First-principles data

Zr (space group P63/mmc), Re_{Zr}
functional: r2SCAN
μ(Re): 0 μ_B
trace of the relaxation volume tensor: -12.1 Å3
minimum Re-Zr distance: 2.81 angstrom